Relaxed structures from a DFT study of Zn on Al's site near the interface of amorphous Al2O3 on amorphous In3GaZn2O8

They can include metastable forms and reference structures, such as a clean host or a free molecule. Learned potentials proposed many of the starting structures, and made any amorphous part.

A periodic cell (Al51Ga10In30O158Zn21, net moment 1 μB), relaxed in r2SCAN:
270
Lattice="11 0 0 0 11 0 0 0 26.1985" pbc="T T T"
In 8.296 3.499 0.329
O 7.509 9.499 0.263
O 5.635 7.092 0.493
In 2.516 3.888 0.572
Zn 3.464 0.449 0.767
O 10.928 10.54 0.793
Zn 6.824 0.196 0.883
Ga 5.78 5.254 1.02
O 6.065 3.229 1.125
O 9.232 5.164 1.064
In 3.572 7.458 1.139
In 9.341 9.183 1.17
O 1.454 7.689 1.273
O 3.92 5.218 1.441
In 0.031 6.188 1.492
Zn 0.018 2.776 1.713
O 3.25 9.745 1.707
O 9.201 2.284 1.754
Zn 1.292 9.562 1.806
O 3.315 2.158 1.894
O 1.081 4.272 2.284
O 5.772 0.166 2.509
O 9.389 7.537 2.508
O 0.858 1.167 2.602
O 8.729 10.582 2.671
In 5.344 2.213 2.783
O 6.512 5.671 2.776
Zn 8.444 5.736 2.752
O 4.014 7.334 3.208
Ga 10.354 0.258 3.251
Zn 4.135 5.231 3.429
Ga 2.37 1.701 3.482
In 4.257 9.592 3.547
Zn 8.873 2.763 3.589
O 0.217 9.583 3.606
O 0.542 6.669 3.747
O 7.143 2.041 3.955
O 9.459 4.545 4.058
O 4.692 3.562 4.235
Ga 10.144 7.876 4.195
In 7.248 10.752 4.207
O 3.484 0.47 4.315
Zn 2.331 7.242 4.27
O 6.085 9.008 4.291
In 0.669 4.598 4.351
O 10.012 1.46 4.616
In 6.379 6.96 4.572
O 1.784 2.734 4.915
O 2.692 5.412 4.859
O 8.498 7.171 5.093
O 2.912 8.842 5.238
Zn 1.137 9.641 5.337
In 6.315 2.909 5.664
O 6.837 5.011 5.731
O 8.687 10.137 5.72
O 6.319 0.596 6.019
O 10.805 8.245 5.968
Zn 4.292 0.568 6.059
In 8.958 5.058 6.085
In 3.152 3.982 6.21
O 5.163 6.977 6.311
O 0.127 4.933 6.354
In 9.184 1.001 6.468
Zn 1.146 1.708 6.46
O 4.482 2.441 6.644
O 8.206 2.98 6.758
In 8.82 8.421 6.943
O 0.983 10.801 6.866
Zn 0.388 6.675 7.054
In 3.885 8.326 7.123
O 10.578 2.242 7.414
Zn 5.856 5.528 7.353
O 4.287 10.363 7.616
O 9.361 6.462 7.702
O 2.073 2.863 7.75
O 1.789 7.849 7.861
In 6.441 10.799 8.009
O 4.151 4.75 8.099
O 7.146 8.788 8.136
Ga 0.899 9.534 8.2
O 8.398 0.606 8.385
In 3.996 2.575 8.719
O 10.162 9.193 8.833
O 5.968 1.753 8.893
In 7.802 2.789 8.866
O 6.828 4.829 8.92
In 0.391 3.122 9.159
Zn 8.619 5.628 9.285
O 4.357 8.095 9.267
O 9.449 3.879 9.725
Zn 2.311 7.542 9.809
O 1.796 9.706 9.819
In 3.935 10.142 9.874
O 3.262 1.116 10.009
In 4.844 5.2 10.082
In 6.573 8.261 10.086
In 9.288 0.056 10.175
O 10.883 1.339 10.23
O 6.045 10.331 10.233
O 1.903 3.767 10.395
O 8.527 7.22 10.448
Ga 10.187 8.058 10.363
O 0.567 6.914 10.605
Zn 1.501 0.467 10.673
O 4.667 3.244 10.723
Zn 5.981 1.561 10.905
O 7.987 1.648 10.88
O 3.224 6.321 11.047
O 6.039 6.479 11.178
O 9.888 9.527 11.539
Ga 3.048 2.749 11.593
In 9.233 2.924 11.904
In 1.468 5.322 11.861
O 3.725 9.521 12.008
Zn 7.915 6.35 12.151
O 2.093 1.31 12.316
In 4.505 7.465 12.305
O 10.893 3.952 12.399
O 7.952 4.499 12.578
O 6.286 8.609 12.57
O 5.279 1.248 12.679
Zn 5.495 10.361 12.778
O 2.943 4.089 12.859
O 10.045 1.372 13.3
Ga 9.941 8.958 13.314
O 8.707 7.561 13.483
Ga 0.863 1.415 13.64
O 0.637 8.344 13.723
In 2.467 9.425 13.655
O 0.909 5.649 13.983
O 3.43 7.48 14.004
Al 10.991 4.187 14.135
Ga 5.885 2.044 14.199
O 5.694 3.885 14.242
Al 7.542 4.184 14.27
O 7.712 2.374 14.421
Zn 3.855 4.466 14.409
In 7.132 8.485 14.549
O 6.334 10.419 14.631
O 1.341 10.915 14.583
O 0.968 2.866 14.757
O 9.43 9.905 14.83
Al 0.763 7.057 14.947
O 9.454 4.468 14.96
In 9.152 1.056 15.225
O 7.294 5.665 15.336
O 3.09 9.342 15.702
O 10.217 7.21 15.843
O 5.247 1.542 15.918
O 4.067 5.734 15.932
Al 8.987 5.919 15.927
Al 3.661 7.596 15.866
O 5.642 7.636 15.908
O 1.94 6.85 16.205
Al 6.141 0.025 16.257
O 3.024 3.502 16.325
Al 9.781 8.917 16.311
Al 1.852 10.477 16.287
Al 5.793 5.804 16.392
Al 1.261 2.619 16.537
O 8.089 8.428 16.588
O 10.416 2.032 16.689
Al 2.391 5.178 16.741
O 7.817 0.352 16.768
O 2.085 1.103 16.873
O 0.315 9.65 16.93
Al 4.541 2.81 16.992
O 0.663 4.303 17.056
O 5.748 4.125 17.229
O 5.513 9.804 17.346
Al 9.793 3.534 17.418
O 8.894 5.099 17.488
Al 6.55 8.248 17.462
O 8.055 2.81 17.788
O 3.904 7.715 17.873
O 6.643 6.364 17.952
Al 7.293 4.381 18.099
O 2.603 10.191 18.178
Al 7.892 1.163 18.343
Al 4.128 9.385 18.35
O 4.198 1.951 18.48
O 2.579 5.292 18.496
Al 2.522 1.066 18.729
Al 0.878 9.537 18.672
O 1.429 2.55 18.766
Al 2.828 6.938 19.044
Al 1.135 4.338 19.103
O 6.461 0.559 19.196
O 10.169 3.44 19.206
O 1.372 7.907 19.159
O 6.871 8.532 19.208
O 9.326 0.809 19.322
O 10.182 9.027 19.257
O 0.811 0.189 19.469
Al 10.87 1.804 19.492
O 0.028 5.673 19.48
Al 7.227 6.822 19.651
O 7.55 4.597 19.855
Al 10.682 7.371 19.888
Al 5.031 1.433 20
Al 9.426 4.977 20.016
O 8.923 6.751 20.023
O 4.566 9.454 20.07
Al 9.461 10.285 20.24
Al 6.349 9.918 20.312
O 3.301 0.822 20.459
O 3.55 6.718 20.649
O 6.026 6.272 20.833
O 1.836 4.248 20.91
O 5.909 2.753 20.958
O 7.96 10.201 21.074
O 0.405 1.88 21.212
Al 6.194 4.533 21.246
Al 0.976 0.142 21.357
O 2.021 9.691 21.359
O 5.553 0.298 21.463
Al 3.746 10.3 21.512
O 0.157 7.349 21.593
O 9.774 4.649 21.745
Al 2.958 5.402 21.651
Al 4.992 7.449 21.696
O 10.413 10.355 21.681
O 6.257 8.7 21.942
Al 1.332 3.026 22.103
O 4.367 4.473 22.227
Al 6.463 1.623 22.278
Al 1.696 8.136 22.321
Al 0.168 5.751 22.532
O 3.663 8.435 22.561
O 8.157 2.103 22.743
Al 7.63 9.5 22.653
O 7.192 4.709 22.776
O 1.966 6.311 22.783
Al 8.742 3.821 22.92
O 2.699 2.346 23.048
O 1.031 0.318 23.182
O 0.678 4.065 23.322
Al 10.642 10.057 23.422
O 3.893 10.891 23.376
Al 4.105 3.279 23.5
O 5.223 6.655 23.468
O 9.072 8.954 23.523
O 5.562 2.269 23.697
O 7.047 10.959 23.652
O 0.814 8.75 23.795
Al 2.492 0.782 23.911
O 10.239 6.048 24.016
Al 6.594 5.751 24.095
Al 4.208 7.929 24.155
Al 8.369 1.14 24.266
Al 5.348 10.811 24.376
Al 9.344 7.458 24.497
O 9.921 0.369 24.612
O 9.286 3.617 24.6
O 7.595 7.099 24.742
O 5.391 9.094 24.828
Al 10.963 4.245 24.914
O 3.985 3.385 25.283
O 3.062 7.56 25.344
Zn 1.125 7.596 25.36
O 6.476 4.615 25.458
O 2.075 0.603 25.593
Al 5.67 2.599 25.586
O 7.446 1.74 25.658
Al 0.295 0.814 25.795
Al 6.604 8.198 25.776
O 5.116 0.774 25.872
O 0.406 2.634 25.939
O 1.039 5.241 25.944
O 10.151 7.814 26.004

A periodic cell (Al51Ga10In30O158Zn21, charge -1), relaxed in r2SCAN:
270
Lattice="11 0 0 0 11 0 0 0 26.1985" pbc="T T T"
In 8.267 3.517 0.315
O 7.502 9.503 0.253
O 5.603 7.095 0.458
In 2.497 3.87 0.579
O 10.932 10.511 0.743
Zn 3.452 0.44 0.764
Zn 6.835 0.205 0.886
O 9.219 5.18 1.03
Ga 5.756 5.258 1.011
O 6.033 3.226 1.109
In 3.548 7.459 1.131
In 9.335 9.185 1.17
O 1.427 7.7 1.266
O 3.894 5.22 1.422
In 0.031 6.168 1.49
O 9.163 2.298 1.729
Zn 10.993 2.74 1.711
O 3.237 9.738 1.703
Zn 1.279 9.582 1.826
O 3.278 2.148 1.882
O 1.051 4.243 2.283
O 5.757 0.167 2.483
O 9.395 7.534 2.493
O 0.834 1.131 2.599
O 6.505 5.681 2.739
Zn 8.433 5.745 2.728
O 8.723 10.589 2.662
In 5.315 2.202 2.772
O 3.999 7.319 3.188
Ga 10.33 0.252 3.305
Zn 4.115 5.233 3.422
Ga 2.34 1.696 3.488
In 4.257 9.585 3.543
Zn 8.828 2.781 3.565
O 0.204 9.577 3.607
O 0.535 6.65 3.733
O 7.111 2.038 3.943
O 9.431 4.558 4.039
O 4.672 3.565 4.199
Ga 10.142 7.859 4.192
O 6.108 8.997 4.216
In 7.242 10.762 4.218
O 3.479 0.469 4.294
Zn 2.322 7.226 4.27
In 0.644 4.572 4.357
O 9.964 1.502 4.596
In 6.378 6.962 4.566
O 1.753 2.719 4.918
O 2.673 5.401 4.856
O 8.499 7.196 5.081
O 2.935 8.818 5.214
Zn 1.156 9.619 5.324
In 6.278 2.928 5.644
O 6.81 5.048 5.679
O 8.708 10.186 5.72
O 6.269 0.567 5.998
O 10.811 8.241 5.96
Zn 4.248 0.572 6.063
In 8.924 5.059 6.078
In 3.115 3.99 6.231
O 0.086 4.922 6.348
O 5.181 7.029 6.316
In 9.163 1.081 6.48
Zn 1.168 1.665 6.513
O 4.469 2.452 6.622
O 8.119 3.002 6.745
In 8.822 8.455 6.929
O 1.208 10.73 6.865
Zn 0.363 6.663 7.055
In 3.866 8.331 7.132
Zn 5.856 5.546 7.333
O 10.611 2.015 7.535
O 4.271 10.367 7.631
O 9.34 6.483 7.688
O 2.1 2.907 7.752
O 1.784 7.818 7.873
In 6.41 10.806 8.002
O 4.162 4.784 8.09
O 7.147 8.803 8.135
Ga 0.921 9.525 8.196
O 8.34 0.604 8.389
In 3.976 2.592 8.711
O 10.171 9.211 8.822
O 5.934 1.76 8.893
In 7.779 2.8 8.853
O 6.826 4.847 8.915
In 0.373 3.07 9.108
Zn 8.621 5.633 9.274
O 4.342 8.105 9.284
O 9.438 3.884 9.711
Zn 2.305 7.528 9.814
O 1.774 9.711 9.841
In 3.907 10.162 9.878
O 3.215 1.136 10.018
In 9.274 0.073 10.148
In 4.85 5.207 10.063
In 6.56 8.264 10.074
O 6.015 10.328 10.252
O 10.812 1.401 10.413
O 1.848 3.746 10.401
O 8.52 7.227 10.444
Ga 10.179 8.071 10.353
O 0.555 6.926 10.62
Zn 1.448 0.473 10.686
O 4.644 3.256 10.722
Zn 5.964 1.598 10.903
O 7.956 1.66 10.879
O 3.215 6.306 11.051
O 6.035 6.482 11.18
O 9.868 9.533 11.533
Ga 3.014 2.733 11.568
In 9.281 2.904 11.842
In 1.45 5.306 11.85
O 3.716 9.523 12.011
Zn 7.915 6.329 12.135
O 2.095 1.286 12.34
In 4.491 7.47 12.29
O 10.874 3.979 12.426
O 7.978 4.483 12.586
O 6.274 8.606 12.575
O 5.274 1.251 12.68
Zn 5.503 10.367 12.742
O 2.913 4.064 12.855
O 10.035 1.39 13.333
Ga 9.929 8.951 13.3
O 8.7 7.548 13.482
Ga 0.855 1.416 13.647
In 2.456 9.435 13.647
O 0.626 8.344 13.725
O 0.919 5.64 14.01
O 3.42 7.485 13.999
Ga 5.872 2.047 14.197
O 5.686 3.89 14.236
Al 10.985 4.185 14.155
Al 7.543 4.172 14.268
Zn 3.848 4.478 14.374
O 7.689 2.373 14.466
In 7.125 8.488 14.535
O 6.329 10.421 14.625
O 1.318 10.908 14.59
O 0.959 2.861 14.774
O 9.413 9.897 14.822
Al 0.76 7.059 14.947
O 9.458 4.452 15.013
In 9.146 1.056 15.229
O 7.29 5.654 15.339
O 3.084 9.345 15.701
O 10.213 7.208 15.847
O 5.231 1.54 15.919
O 4.054 5.73 15.915
Al 8.976 5.925 15.937
Al 3.653 7.598 15.852
O 5.633 7.632 15.9
Al 6.133 0.025 16.247
O 1.936 6.86 16.212
O 3.009 3.502 16.336
Al 9.77 8.914 16.299
Al 1.839 10.474 16.282
Al 5.78 5.798 16.379
Al 1.256 2.618 16.549
O 8.081 8.414 16.585
O 10.411 2.025 16.712
Al 2.383 5.181 16.729
O 7.808 0.345 16.77
O 2.079 1.097 16.872
O 0.301 9.649 16.927
Al 4.526 2.809 16.988
O 0.651 4.31 17.057
O 5.73 4.126 17.228
O 5.504 9.804 17.338
Al 9.781 3.548 17.392
O 8.881 5.115 17.506
Al 6.536 8.245 17.451
O 8.041 2.818 17.774
O 6.624 6.362 17.947
O 3.899 7.714 17.869
Al 7.277 4.386 18.094
O 2.591 10.187 18.178
Al 7.878 1.172 18.333
Al 4.117 9.385 18.337
O 4.184 1.951 18.477
O 2.567 5.296 18.488
Al 2.509 1.065 18.722
Al 0.865 9.538 18.667
O 1.42 2.554 18.751
Al 2.816 6.941 19.033
Al 1.119 4.343 19.086
O 6.449 0.565 19.188
O 10.158 3.447 19.189
O 1.359 7.908 19.156
O 6.856 8.533 19.199
O 9.31 0.816 19.316
O 10.169 9.03 19.255
O 0.796 0.194 19.455
Al 10.855 1.81 19.468
O 0.016 5.68 19.474
Al 7.211 6.823 19.643
O 7.532 4.597 19.851
Al 10.666 7.375 19.884
Al 5.017 1.435 19.995
Al 9.413 4.979 19.997
O 8.907 6.754 20.015
O 4.552 9.46 20.059
Al 9.445 10.292 20.23
Al 6.334 9.922 20.3
O 3.283 0.824 20.455
O 3.537 6.722 20.64
O 6.012 6.276 20.828
O 1.823 4.25 20.897
O 5.891 2.757 20.951
O 7.944 10.202 21.062
O 0.392 1.887 21.192
Al 6.179 4.536 21.241
Al 0.963 0.152 21.342
O 2.002 9.694 21.347
O 5.539 0.301 21.451
Al 3.729 10.3 21.503
Al 2.941 5.406 21.639
O 0.135 7.356 21.589
O 9.761 4.65 21.727
Al 4.976 7.451 21.691
O 10.398 10.369 21.667
O 6.239 8.705 21.932
Al 1.315 3.031 22.09
O 4.352 4.48 22.217
Al 6.45 1.624 22.271
Al 1.677 8.14 22.313
Al 0.147 5.755 22.529
O 3.646 8.44 22.551
Al 7.611 9.508 22.644
O 8.141 2.115 22.723
O 7.177 4.72 22.77
O 1.947 6.314 22.768
Al 8.73 3.833 22.908
O 2.686 2.353 23.032
O 1.018 0.332 23.166
O 0.659 4.065 23.314
Al 10.619 10.07 23.405
O 3.88 10.896 23.36
Al 4.09 3.285 23.492
O 5.2 6.66 23.461
O 9.056 8.96 23.504
O 7.033 10.975 23.634
O 5.545 2.273 23.685
O 0.795 8.771 23.777
Al 2.482 0.789 23.897
O 10.198 6.042 23.997
Al 6.576 5.761 24.09
Al 4.192 7.94 24.15
Al 8.359 1.165 24.254
Al 5.335 10.821 24.364
Al 9.325 7.461 24.482
O 9.904 0.377 24.589
O 9.273 3.597 24.585
O 7.575 7.111 24.728
O 5.384 9.104 24.808
Al 10.951 4.221 24.915
O 3.967 3.386 25.271
O 3.033 7.6 25.334
O 6.463 4.624 25.449
Zn 1.098 7.707 25.392
O 2.071 0.602 25.576
O 7.425 1.744 25.645
Al 5.645 2.592 25.581
Al 0.287 0.803 25.774
Al 6.588 8.207 25.769
O 5.095 0.775 25.858
O 0.385 2.615 25.929
O 1.024 5.212 25.946
O 10.132 7.829 25.98

A periodic cell (Al51Ga10In30O158Zn21, charge -1), relaxed in r2SCAN:
270
Lattice="11 0 0 0 11 0 0 0 26.1985" pbc="T T T"
O 7.503 9.507 0.279
In 8.223 3.522 0.376
O 0.118 10.256 0.401
O 5.524 7.105 0.462
Zn 3.561 0.316 0.747
In 2.546 3.724 0.704
Zn 6.848 0.252 0.797
O 9.084 5.223 1.035
Ga 5.718 5.269 1.027
O 6.016 3.238 1.136
In 3.472 7.444 1.149
In 9.366 9.233 1.123
In 10.864 6.317 1.245
O 1.356 7.78 1.298
O 3.85 5.203 1.437
Zn 0.047 2.277 1.617
O 9.183 2.263 1.687
O 3.288 9.664 1.728
O 3.369 1.984 1.837
Zn 1.323 9.745 1.939
O 5.849 0.117 2.446
O 9.366 7.549 2.433
O 1.304 3.485 2.503
O 0.892 0.728 2.648
O 8.825 10.572 2.671
In 5.325 2.124 2.781
O 6.471 5.686 2.752
Zn 8.408 5.733 2.783
O 3.981 7.266 3.199
Ga 2.29 1.754 3.423
Zn 4.133 5.198 3.444
Zn 8.87 2.712 3.519
Ga 10.342 0.077 3.577
O 0.516 6.466 3.575
In 4.246 9.55 3.583
O 0.204 9.402 3.666
O 7.147 2.001 3.939
O 9.419 4.496 4.019
Ga 10.174 7.724 4.126
O 3.538 0.492 4.24
O 4.683 3.516 4.186
Zn 2.275 7.132 4.215
In 7.251 10.728 4.174
In 0.63 4.43 4.305
O 6.098 8.978 4.269
O 10.037 1.521 4.634
In 6.35 6.932 4.575
O 2.637 5.319 4.838
O 1.769 2.595 5.006
O 8.499 7.129 5.017
O 2.914 8.727 5.195
Zn 1.148 9.484 5.387
In 6.289 2.901 5.625
O 8.822 10.177 5.623
O 6.813 5.013 5.683
O 10.821 8.078 5.916
O 6.321 0.542 5.991
Zn 4.271 0.563 6.021
In 8.93 5.007 6.061
In 3.085 3.922 6.233
O 0.084 4.843 6.309
O 5.143 6.958 6.305
In 9.148 1.069 6.493
Zn 1.177 1.576 6.567
O 4.494 2.428 6.634
O 8.122 2.975 6.758
In 8.853 8.41 6.855
O 1.191 10.642 6.88
Zn 0.374 6.561 7.071
In 3.853 8.292 7.109
Zn 5.837 5.488 7.329
O 10.616 1.92 7.594
O 4.272 10.336 7.591
O 9.337 6.433 7.665
O 2.099 2.856 7.79
O 1.768 7.764 7.88
O 7.15 8.756 8.013
In 6.402 10.772 7.989
O 4.145 4.747 8.103
Ga 0.917 9.471 8.235
O 8.328 0.56 8.39
In 3.982 2.56 8.72
O 10.16 9.171 8.813
O 5.932 1.721 8.919
In 7.769 2.775 8.861
O 6.815 4.821 8.923
In 0.372 3.031 9.133
O 4.344 8.063 9.241
Zn 8.622 5.6 9.26
O 9.435 3.855 9.716
Zn 2.29 7.502 9.817
In 6.549 8.187 9.939
O 1.79 9.666 9.861
In 3.928 10.124 9.866
O 3.235 1.088 10.014
In 4.824 5.199 10.067
In 9.276 0.066 10.151
O 6.046 10.233 10.203
O 10.831 1.365 10.442
O 1.839 3.744 10.419
O 8.499 7.204 10.418
Ga 10.155 8.05 10.353
O 0.532 6.904 10.62
Zn 1.478 0.45 10.692
O 4.633 3.247 10.736
Zn 5.958 1.611 10.919
O 7.954 1.654 10.883
O 3.206 6.313 11.065
O 6.016 6.496 11.158
O 9.854 9.516 11.527
Ga 3.005 2.754 11.59
In 9.254 2.917 11.86
In 1.434 5.314 11.858
O 3.728 9.53 12.011
Zn 7.883 6.367 12.141
O 2.109 1.295 12.345
In 4.489 7.476 12.305
O 10.855 3.988 12.431
O 7.963 4.512 12.592
O 5.293 1.233 12.685
O 6.257 8.576 12.656
Zn 5.52 10.349 12.767
O 2.912 4.09 12.866
O 10.031 1.395 13.328
Ga 9.928 8.957 13.302
O 8.706 7.554 13.492
Ga 0.85 1.434 13.637
O 0.632 8.375 13.727
In 2.466 9.464 13.656
O 0.902 5.666 14.006
O 3.407 7.516 14.012
Ga 5.885 2.048 14.198
O 5.678 3.893 14.239
Al 10.97 4.211 14.156
Al 7.529 4.197 14.274
Zn 3.839 4.479 14.4
O 7.699 2.397 14.456
In 7.137 8.508 14.567
O 6.357 10.458 14.644
O 1.325 10.939 14.598
O 0.957 2.887 14.756
O 9.413 9.91 14.824
Al 0.761 7.086 14.946
O 9.453 4.477 15.027
In 9.148 1.072 15.225
O 7.282 5.682 15.345
O 3.082 9.379 15.72
O 10.215 7.239 15.849
O 5.24 1.565 15.924
O 4.052 5.763 15.925
Al 8.973 5.96 15.938
Al 3.646 7.627 15.863
O 5.628 7.662 15.924
O 1.928 6.887 16.218
Al 6.147 0.057 16.266
O 3.013 3.536 16.32
Al 9.772 8.941 16.31
Al 1.836 10.514 16.295
Al 5.776 5.835 16.391
Al 1.248 2.651 16.524
O 8.082 8.438 16.608
O 10.409 2.062 16.696
Al 2.384 5.213 16.741
O 7.828 0.377 16.778
O 2.067 1.143 16.884
O 0.294 9.691 16.943
Al 4.535 2.848 16.976
O 0.661 4.332 17.054
O 5.736 4.161 17.227
O 5.502 9.835 17.346
Al 9.782 3.583 17.384
O 8.889 5.158 17.514
Al 6.53 8.271 17.469
O 8.046 2.867 17.776
O 3.881 7.748 17.883
O 6.623 6.39 17.964
Al 7.279 4.436 18.099
O 2.575 10.242 18.185
Al 7.89 1.222 18.331
Al 4.097 9.426 18.324
O 4.186 2.009 18.466
O 2.562 5.333 18.5
Al 2.517 1.124 18.735
Al 0.855 9.594 18.685
O 1.422 2.59 18.799
Al 1.109 4.382 19.095
Al 2.805 6.978 19.058
O 6.448 0.621 19.154
O 10.173 3.487 19.18
O 1.371 7.98 19.207
O 6.832 8.559 19.214
O 9.31 0.867 19.33
O 10.162 9.071 19.264
O 0.016 5.742 19.439
O 0.785 0.227 19.515
Al 10.861 1.852 19.505
Al 7.205 6.853 19.669
O 7.537 4.662 19.857
Al 10.664 7.421 19.904
Al 5.036 1.513 19.981
Al 9.425 5.022 19.979
O 8.906 6.796 20.04
O 4.522 9.523 20.044
Al 9.428 10.333 20.224
Al 6.309 9.974 20.278
O 3.301 0.9 20.441
O 3.511 6.752 20.671
O 1.79 4.304 20.928
O 6 6.326 20.863
O 5.887 2.831 20.951
O 7.924 10.211 21.041
O 0.378 1.919 21.252
Al 6.208 4.588 21.263
Al 0.912 0.206 21.423
O 5.56 0.378 21.407
O 2.001 9.818 21.471
Al 3.741 10.404 21.464
O 0.133 7.402 21.609
O 9.843 4.63 21.669
Al 2.907 5.453 21.686
Al 4.935 7.479 21.736
O 10.358 10.425 21.687
O 6.153 8.783 21.945
Al 1.294 3.09 22.116
Al 6.476 1.689 22.275
O 4.319 4.531 22.26
Al 1.664 8.176 22.367
Al 0.099 5.785 22.567
O 3.572 8.424 22.592
Al 7.532 9.584 22.637
O 8.139 2.276 22.693
O 7.195 4.819 22.797
O 1.883 6.325 22.824
O 2.675 2.365 23.016
Al 8.807 4.038 22.981
O 3.934 10.921 23.288
O 0.93 0.409 23.378
O 0.641 4.068 23.397
Al 10.43 10.026 23.387
Al 4.068 3.317 23.504
O 5.146 6.702 23.505
O 8.943 8.923 23.467
O 7.03 0.094 23.576
O 5.531 2.328 23.678
O 9.836 5.943 23.814
O 0.681 8.822 23.764
Al 2.554 0.792 23.864
Al 6.515 5.794 24.123
Al 8.428 1.403 24.24
Al 4.154 8.002 24.195
Al 5.372 10.867 24.326
Al 9.211 7.421 24.439
O 9.776 0.315 24.545
O 9.311 3.39 24.623
O 7.493 7.125 24.796
O 5.392 9.155 24.807
Al 0.034 3.843 25.018
O 3.929 3.373 25.287
Al 0.43 0.578 25.408
O 6.405 4.62 25.45
O 2.951 7.802 25.374
O 2.253 0.461 25.531
O 7.403 1.8 25.641
Al 5.635 2.632 25.577
Zn 1.079 8.395 25.586
O 5.138 0.791 25.829
Al 6.539 8.236 25.818
O 0.459 2.309 25.856
O 10.079 7.772 25.918
O 0.876 4.896 26.174
